{"compound": "Sc4Rh2CoPd", "space_group": "R-3m, #166", "system": "B_i^0 center, supercell of 32 atoms", "method": "r2SCAN", "largest atomic shift in the host crystal [Å]": 0.277}
{"compound": "Zr2Ti2NbN5", "space_group": "R3m, #160", "system": "Zr_Nb^0 center, supercell of 40 atoms", "method": "r2SCAN", "remark": "doubtful: the cells may differ in a second way, such as a distortion that only some of them made, so their differences needn't come from the stated change", "largest atomic shift in the host crystal [Å]": 0.123}
{"compound": "Ca2HgBr6", "space_group": "C2/m", "system": "neutral Hg interstitial, 27-atom cell", "method": "r²SCAN+D3(BJ)", "largest atomic shift in the host crystal [Å]": 0.851}
{"compound": "Ba2SrAu", "space_group": "P4/mmm, #123", "system": "Au_i^0 center, supercell of 32 atoms", "method": "r2SCAN", "largest atomic shift in the host crystal [Å]": 0.138}
{"compound": "CsLiTeCl6", "space_group": "P312", "system": "neutral Cs interstitial, 27-atom cell", "method": "r2SCAN", "largest atomic shift in the host crystal [Å]": 0.706}
{"compound": "Pb4SSe3", "space_group": "Pmm2, #25", "system": "S_i^0 center, supercell of 32 atoms", "method": "r²SCAN+rVV10", "largest atomic shift in the host crystal [Å]": 1.031}
{"compound": "La3Ni2N3P2", "space_group": "I4/mmm", "system": "neutral N interstitial, 50-atom cell", "method": "r2SCAN", "largest atomic shift in the host crystal [Å]": 0.648}
{"compound": "BaPt4Al6", "space_group": "P-6m2", "system": "neutral Al interstitial, 33-atom cell", "method": "r2SCAN", "remark": "doubtful: a label or description may not fit the structure that was computed", "largest atomic shift in the host crystal [Å]": 2.140}